First-principles data

1. monoclinic Sn2RhBa6 (space group No. 14): r²SCAN number of electrons per f.u. not assigned to any atom 0.25
2. C9H5ClFNO2S (space group P21/c): r²SCAN+rVV10 formation energy relative to the convex hull 338 meV atom⁻¹, E_coh per atom 5.09 eV atom⁻¹, theoretical density 1.85 g/cm3
3. T′-CuNd2O4: r²SCAN+U 5d-projected electron count per Nd site in the occupied bands 1.3, occupied Nd 5d band center relative to the valence band maximum -2.24 eV, 3d-projected electron count per Cu site in the occupied bands 9.3, occupied Cu 3d band center relative to the valence band maximum -3.86 eV, 2p-projected electron count per O site in the occupied bands 4.9, occupied O 2p band center relative to the valence band maximum -1.76 eV
4. Ag2BiSnTe4 (space group P2/m): r²SCAN+rVV10 elastic tensor component C46 7.9 GPa